formula; system; functional; shortest bond from adsorbate I to surface Rh [Å]
adsorbed I atom on F-precovered Rh(111), F precoverage 11.9 × 10¹⁴ cm⁻²; supercell area of 1.01 nm²; rev-vdW-DF2; 2.58